With PBEsol, we obtain for Pb6C4SnGe [C2] a density of states within about 0.4 eV of the Fermi level of 0.224 states/eV per atom and an energy of mixing from Pb3C2Ge and Pb3C2Sn in the C2221 structure of 7.104 meV/atom. With HSE06, we obtain for tin on the indium site (Sn_In) (next to 1 In and 3 S) in In3GaSe3S [P3m1] (under -2% of biaxial strain in the (0001) plane (on the ordered crystal's own axes), 8.33% Sn) a computed widest gap near the Fermi level of 1.081 eV and a computed gap between filled and empty levels of 0.000 eV. Calculations on phosphorus on the selenium site (P_Se) in rock-salt YSe (12.5% P) with r²SCAN yield a lattice constant a of 5.757 Å, a mean distance from the doped site to its 6 nearest neighbours of 2.719 Å and a change in volume per atom of -0.107 %. With LDA, we obtain for diamond cubic Si (111) (12.5 Å film, hydrogen-capped) an electron affinity of 3.99 eV. With PBE, we obtain for a neutral strontium vacancy defect (v_Sr) (9-fold site) in SrSi2 [Pnma] (24-atom cell, Si-rich) (remark: doubtful: it includes the strain energy of another functional's geometry) a formation energy of 2.93 eV. With r²SCAN, we obtain for HfTa [R-3m] a computed band gap of 0.00 eV. Experiment gives CdGa2S4 (I-4) a band gap of 3.44 eV (298 K, direct; nature of gap disputed, absorption). Calculations on defect chalcopyrite CdGa2S4 [I-4] with HSE06@PBE yield a computed widest gap near the Fermi level of 3.271 eV and a computed gap between filled and empty levels of 3.271 eV. With PET-OMAD-S (machine-learned potential), we obtain for TaWMo2 (110) [Fm-3m] (9.0 Å film) a surface energy of 3.14 J/m². With PBEsol, we obtain for K2NiF4-type Rb2CdCl4 (100) (7.8 Å film) an ionization energy of 6.04 eV. With PBE, we obtain for MoB4 (110) [Immm] (10.2 Å film) a surface energy of 1.98 J/m². Calculations on YInB2N4 (010) [Cm] (5.8 Å film) with HSE06@PBE yield an electron affinity of 3.27 eV. Calculations on a neutral nitrogen vacancy defect (v_N) (next to 3 Sc and 3 Y) in Y2ScAlN4 [R-3m] (32-atom cell, from the pure elements) with PET-OMat-S (machine-learned potential) yield a formation energy of 3.73 eV.